Q: What does r²SCAN with spin–orbit coupling give for conduction-band electrons in tetragonal scheelite VBiO4?
A: The (PF/τ)_max (300 K) is 21 ×10¹⁰ W/(m K² s), the (PF/τ)_max (600 K) is 34 ×10¹⁰ W/(m K² s) and the (PF/τ)_max (900 K) is 40 ×10¹⁰ W/(m K² s).

Task: estimate the r²SCAN with spin–orbit coupling result for conduction-band electrons in ilmenite-type VCuO3 [R-3] (remark: The undoped crystal's own electrons and holes change the coefficient by 10 μV/K or more up to 10¹⁹ per cm³ at 600 K and up to 10²⁰ at 900 K, and the second set's often at heavier doping and lower temperature too. Those values hang on the gap, and on giving electrons and holes the same relaxation time. r2SCAN usually makes a gap too narrow. HSE06 gives these bands a gap of 1.43 eV).
Answer: (PF/τ)_max (300 K) 27 ×10¹⁰ W/(m K² s), (PF/τ)_max (600 K) 37 ×10¹⁰ W/(m K² s) and (PF/τ)_max (900 K) 38 ×10¹⁰ W/(m K² s)

Q: What does HSE06 with spin–orbit coupling give for conduction-band electrons in K2B12H12 [Fm-3]?
A: The (PF/τ)_max (300 K) is 3.1 ×10¹⁰ W/(m K² s), the (PF/τ)_max (600 K) is 8.5 ×10¹⁰ W/(m K² s) and the (PF/τ)_max (900 K) is 15 ×10¹⁰ W/(m K² s).

Task: estimate the HSE06 with spin–orbit coupling result for electrons in Co3InSnS2 [R-3m].
Answer: (PF/τ)_max (300 K) 36 ×10¹⁰ W/(m K² s), (PF/τ)_max (600 K) 67 ×10¹⁰ W/(m K² s) and (PF/τ)_max (900 K) 85 ×10¹⁰ W/(m K² s)

Task: estimate the HSE06 with spin–orbit coupling result for electrons in Tl4GeS4 [Cc].
Answer: (PF/τ)_max (300 K) 12 ×10¹⁰ W/(m K² s), (PF/τ)_max (600 K) 24 ×10¹⁰ W/(m K² s) and (PF/τ)_max (900 K) 30 ×10¹⁰ W/(m K² s)

Q: What does HSE06 with spin–orbit coupling give for holes in Mg6ZrS8 [Fm-3m]?
A: The maximum PF/τ at 300 K with a Seebeck coefficient of at least 100 μV/K in magnitude is 16 ×10¹⁰ W/(m K² s).

Q: What does r²SCAN with spin–orbit coupling give for conduction-band electrons in Ca3BN3 [P4/mmm] (remark: The undoped crystal's own electrons and holes change the coefficient by 10 μV/K or more up to 10¹⁸ per cm³ at 900 K, and the second set's often at heavier doping and lower temperature too. Those values hang on the gap, and on giving electrons and holes the same relaxation time. r2SCAN usually makes a gap too narrow. HSE06 gives these bands a gap of 1.32 eV)?
A: The (PF/τ)_max (300 K) is 6.9 ×10¹⁰ W/(m K² s), the (PF/τ)_max (600 K) is 20 ×10¹⁰ W/(m K² s) and the (PF/τ)_max (900 K) is 34 ×10¹⁰ W/(m K² s).

Task: estimate the r²SCAN with spin–orbit coupling result for conduction-band electrons in LaI3 [Cmcm].
Answer: (PF/τ)_max (300 K) 4.4 ×10¹⁰ W/(m K² s), (PF/τ)_max (600 K) 7.8 ×10¹⁰ W/(m K² s) and (PF/τ)_max (900 K) 8.3 ×10¹⁰ W/(m K² s)

Task: estimate the HSE06 with spin–orbit coupling result for electrons in Sr2RuH6 [Fm-3m].
Answer: (PF/τ)_max (300 K) 11 ×10¹⁰ W/(m K² s), (PF/τ)_max (600 K) 30 ×10¹⁰ W/(m K² s) and (PF/τ)_max (900 K) 51 ×10¹⁰ W/(m K² s)

Task: estimate the r²SCAN with spin–orbit coupling result for holes in Sr3MgPdO6 [R-3c].
Answer: (PF/τ)_max (300 K) 12 ×10¹⁰ W/(m K² s), (PF/τ)_max (600 K) 13 ×10¹⁰ W/(m K² s) and (PF/τ)_max (900 K) 14 ×10¹⁰ W/(m K² s)

Q: What does r²SCAN with spin–orbit coupling give for holes in silinaite (NaLiSi2O5·2H2O)?
A: The (PF/τ)_max (300 K) is 13 ×10¹⁰ W/(m K² s), the (PF/τ)_max (600 K) is 17 ×10¹⁰ W/(m K² s) and the (PF/τ)_max (900 K) is 15 ×10¹⁰ W/(m K² s).

Task: estimate the HSE06 with spin–orbit coupling result for electrons in K2CuP [Cmcm].
Answer: maximum PF/τ at 300 K with a Seebeck coefficient of at least 100 μV/K in magnitude 3.5 ×10¹⁰ W/(m K² s), maximum PF/τ at 600 K with a Seebeck coefficient of at least 100 μV/K in magnitude 9.6 ×10¹⁰ W/(m K² s) and maximum PF/τ at 900 K with a Seebeck coefficient of at least 100 μV/K in magnitude 29 ×10¹⁰ W/(m K² s)

Q: What does r²SCAN with spin–orbit coupling give for electrons in Mg2Ga2S5 [P-3m1]?
A: The (PF/τ)_max (300 K) is 9.3 ×10¹⁰ W/(m K² s), the (PF/τ)_max (600 K) is 29 ×10¹⁰ W/(m K² s) and the (PF/τ)_max (900 K) is 54 ×10¹⁰ W/(m K² s).

Q: What does HSE06 with spin–orbit coupling give for electrons in Mg6Ge2Si [Immm]?
A: The maximum PF/τ at 300 K with a Seebeck coefficient of at least 100 μV/K in magnitude is 6.9 ×10¹⁰ W/(m K² s), the maximum PF/τ at 600 K with a Seebeck coefficient of at least 100 μV/K in magnitude is 27 ×10¹⁰ W/(m K² s) and the maximum PF/τ at 900 K with a Seebeck coefficient of at least 100 μV/K in magnitude is 69 ×10¹⁰ W/(m K² s).

Q: What does r²SCAN with spin–orbit coupling give for holes in SnS [Cmc21]?
A: The (PF/τ)_max (300 K) is 12 ×10¹⁰ W/(m K² s), the (PF/τ)_max (600 K) is 38 ×10¹⁰ W/(m K² s) and the (PF/τ)_max (900 K) is 66 ×10¹⁰ W/(m K² s).

Q: What does r²SCAN with spin–orbit coupling give for conduction-band electrons in Bi2O2S [P-3m1]?
A: The (PF/τ)_max (300 K) is 28 ×10¹⁰ W/(m K² s), the (PF/τ)_max (600 K) is 80 ×10¹⁰ W/(m K² s) and the (PF/τ)_max (900 K) is 120 ×10¹⁰ W/(m K² s).

Q: What does r²SCAN with spin–orbit coupling give for electrons in Hg3BeTe4 [P-43m] (remark: The undoped crystal's own electrons and holes change the coefficient by 10 μV/K or more up to 10¹⁸ per cm³ at 600 K and up to 10¹⁸ at 900 K, and the second set's often at heavier doping and lower temperature too. Those values hang on the gap, and on giving electrons and holes the same relaxation time. r2SCAN usually makes a gap too narrow. HSE06 gives these bands a gap of 0.63 eV)?
A: The (PF/τ)_max (300 K) is 0.87 ×10¹⁰ W/(m K² s), the (PF/τ)_max (600 K) is 5.4 ×10¹⁰ W/(m K² s) and the (PF/τ)_max (900 K) is 14 ×10¹⁰ W/(m K² s).

Q: What does r²SCAN with spin–orbit coupling give for holes in CrYLaN4 [P21/m]?
A: The (PF/τ)_max (300 K) is 9.2 ×10¹⁰ W/(m K² s), the (PF/τ)_max (600 K) is 17 ×10¹⁰ W/(m K² s) and the (PF/τ)_max (900 K) is 21 ×10¹⁰ W/(m K² s).

Q: What does r²SCAN with spin–orbit coupling give for holes in ZrCs2O3 [Cmcm]?
A: The (PF/τ)_max (300 K) is 16 ×10¹⁰ W/(m K² s), the (PF/τ)_max (600 K) is 22 ×10¹⁰ W/(m K² s) and the (PF/τ)_max (900 K) is 23 ×10¹⁰ W/(m K² s).

Q: What does HSE06 with spin–orbit coupling give for conduction-band electrons in Ba2GeS4 [Pnma]?
A: The (PF/τ)_max (300 K) is 6.3 ×10¹⁰ W/(m K² s), the (PF/τ)_max (600 K) is 16 ×10¹⁰ W/(m K² s) and the (PF/τ)_max (900 K) is 25 ×10¹⁰ W/(m K² s).

Task: estimate the HSE06 with spin–orbit coupling result for electrons in Sr3Ca3As4P2 [P-62m].
Answer: (PF/τ)_max (300 K) 11 ×10¹⁰ W/(m K² s), (PF/τ)_max (600 K) 38 ×10¹⁰ W/(m K² s) and (PF/τ)_max (900 K) 73 ×10¹⁰ W/(m K² s)

Task: estimate the r²SCAN with spin–orbit coupling result for conduction-band electrons in C10H18O4Pb [P-1] (remark: The electrons are so heavy that they may hop rather than move in bands, which the calculation assumes).
Answer: (PF/τ)_max (300 K) 3.3 ×10¹⁰ W/(m K² s), (PF/τ)_max (600 K) 4.2 ×10¹⁰ W/(m K² s) and (PF/τ)_max (900 K) 4.5 ×10¹⁰ W/(m K² s)

Q: What does HSE06 with spin–orbit coupling give for conduction-band electrons in In2(C2O4)(SeO3)2·4H2O [P-1] (remark: The electrons are so heavy that they may hop rather than move in bands, which the calculation assumes)?
A: The (PF/τ)_max (300 K) is 5.4 ×10¹⁰ W/(m K² s), the (PF/τ)_max (600 K) is 5.5 ×10¹⁰ W/(m K² s) and the (PF/τ)_max (900 K) is 4.5 ×10¹⁰ W/(m K² s).

Task: estimate the HSE06 with spin–orbit coupling result for holes in ScCuCaTe3 [P21/m].
Answer: (PF/τ)_max (300 K) 5.7 ×10¹⁰ W/(m K² s), (PF/τ)_max (600 K) 16 ×10¹⁰ W/(m K² s) and (PF/τ)_max (900 K) 25 ×10¹⁰ W/(m K² s)